{"formula": "HfMoPb2S4", "sg": "P-6m2", "xc": "optB88-vdW", "density of states within about 0.2 eV of the Fermi energy [states/eV per atom]": 0.597}